Simulation summary

one Bi atom on free-standing pristine monolayer 1H-TaS2 by RPBE on rev-vdW-DF2 geometries (remark: not checked against measurements) -> barrier to cross the sheet from its landing position 5.71 eV
Cu substituting for Al at the asymmetric 31° grain boundary (-5 -3 4)/(-3 2 1) in θ-CuAl2, lowest arrangement found, 7.25 antisite atoms per nm² by r²SCAN + Landauer transport (remark: this method missed its lab check on pure metals' clean boundaries; may depend on the cell's size) -> specific resistance (resistance × area) 1.34 fΩ m², average electron reflection coefficient, incident from the (-5 -3 4) grain 56.5 %, average electron reflection coefficient, incident from the (-3 2 1) grain 55.2 %, specific Landauer conductance (per unit area) 0.4182 ×10¹⁵ S/m²
InGaZnO4 (amorphous), O atom (bonded to 2 Ga and 2 Zn at 1.86 to 2.15 Å), defect-free, quenched sample 1 by HSE06 on r²SCAN geometries (remark: such values missed their lab check; a learned potential made the glass) -> ¹⁷O QCC (C_Q) -3.29 MHz
bare (110) face of molybdenum, inhibitor layer of butanethiol (bound by BuSH → C4H9S* + ½ H2), 1.54 nm² cell by optB88-vdW//r²SCAN+rVV10 (remark: r2SCAN+rVV10 missed its lab check on layers' densities and losses) -> differential adsorption reaction energy per molecule, 0 → 0.7 molecules/nm² (negative = exothermic) -2.80 eV, differential adsorption reaction energy per molecule, 0.7 → 1.3 molecules/nm² (negative = exothermic) -2.79 eV, differential adsorption reaction energy per molecule, 1.3 → 2 molecules/nm² (negative = exothermic) -2.81 eV, differential adsorption reaction energy per molecule, 2 → 2.6 molecules/nm² (negative = exothermic) -2.89 eV, differential adsorption reaction energy per molecule, 2.6 → 3.3 molecules/nm² (negative = exothermic) -2.57 eV, differential adsorption reaction energy per molecule, 3.3 → 3.9 molecules/nm² (negative = exothermic) -2.62 eV